GGA-PBEsol predicts that Ru3Cr (#194) has a mean atomic volume of 12.9 Å^3/atom. r²SCAN predicts that a neutral vacant In site (Va_In) (site 2 of 7) in In7P3As4 (#160) (42-atom host supercell, chemical potentials taken from the elemental phases) has a formation energy E_f of 4.00 eV. GGA-PBEsol predicts that Pd5Ti3 (#123) has a density of states N(E) averaged over approximately E_F ± 0.4 eV of 0.769 states/eV per atom. LDA gives a neutral vacant Li site (Va_Li) (next to 4 Li and 4 Mg) in MgLi2Si (#216) (64-site supercell) a maximum local spin moment of 0.020 Bohr magnetons. HSE predicts that a Si dopant on a P site (Si_P) (site 3 of 4) in ordered In0.625Ga0.375P0.5As0.5 (#160) (1 out of 12) has a calculated largest gap near E_F of 0.607 eV and a calculated occupied-unoccupied gap of 0.000 eV. PET-OMat-S (machine-learned potential) gives MgCaBa2N8 (#5) (remark: doubtful: the cell and its end members may not have kept one structure) a mixing energy relative to BaCaN4 and BaMgN4 in the C2 structure of 25.35 meV atom⁻¹. SOGGA11 gives neutral antisite Ti on the Ta sublattice (Ti_Ta) in TaTiSi (#157) (27-site supercell) a density of states N(E) averaged over approximately E_F ± 0.4 eV of 0.765 states/eV per atom. HSE gives Ga2SSe2 (Cc) a calculated largest gap near E_F of 2.571 eV and a calculated occupied-unoccupied gap of 2.571 eV. r²SCAN predicts that a Se dopant on a P site (Se_P) (site 2 of 2) in AuSr8P5 (#82) (1 out of 10) has a cell spin magnetic moment of 1 Bohr magnetons and a maximum local spin moment of 0.132 Bohr magnetons. GGA-PBEsol gives the ordered Cd0.2Hg0.2Zn0.6Te(11-20) surface (#160) (4.4 Å thin film) an ionization energy of 5.32 eV. GGA-PBEsol predicts that the (001) surface of Sc2MoO6 (P42/mnm) (9.3 Å film) has a surface energy γ of 1.27 J m-2. r²SCAN+rVV10 gives MoNbSe2Te2 (#8) a density of states N(E) averaged over approximately E_F ± 0.2 eV of 0.624 states/eV per atom.